Simulation summary

According to r2SCAN, tetragonal La5AuZn4 [P4/mmm] has a shear modulus of 25.5 GPa, a Young's modulus of 66.0 GPa, a Poisson ratio of 0.29, a density of 7.22 g/cc, a bulk modulus of elasticity of 53.1 GPa and a universal anisotropy index (5G_V/GR + KV/KR − 6) of 0.41.

According to r2SCAN, HfNiSi3 [Cmmm] has a shear modulus of 96.7 GPa, a Young's modulus of 242 GPa, a Poisson ratio of 0.25, a density of 7.27 g/cc, a bulk modulus of elasticity of 157 GPa and a universal anisotropy index (5G_V/GR + KV/KR − 6) of 0.17.